First-principles data

r2SCAN+rVV10 run on rhombohedral Sc3CuO (space group R-3c) finished: EFG asymmetry parameter η at Sc = 0.53, C_Q(⁴⁵Sc) = 3.05 MHz
r2SCAN+rVV10 run on cubic Sc3CuN (space group Pm-3m) finished: EFG asymmetry parameter η at Sc = 0.00, C_Q(⁴⁵Sc) = 41.98 MHz